amorphous InGaZnO4 with a low mass density of 5.24 g cm⁻³, O atom (neighbours In at 2.12 Å (which has 4 O), In at 2.20 Å (5 O), Ga at 2.21 Å (4 O), In at 2.44 Å (5 O); 3.09 Å from the defect) at an O vacancy (charge +1; the missing O was bonded to 2 Ga and 1 Zn; nearest metals Ga at 1.8 Å, Zn at 2.1 Å, Ga at 2.5 Å, In at 3.4 Å and In at 3.7 Å) / LAK on r2SCAN geometries (remark: not checked against measurements; a learned potential made the glass; this form is never the stable one in HSE06) / Fermi contact coupling A_iso of ¹⁷O -70.7 MHz / principal ¹⁷O hyperfine coupling constant of smallest magnitude -58.0 MHz / intermediate-magnitude principal component of the oxygen-17 hyperfine interaction -58.5 MHz / largest-magnitude principal value of the ¹⁷O hyperfine tensor -95.6 MHz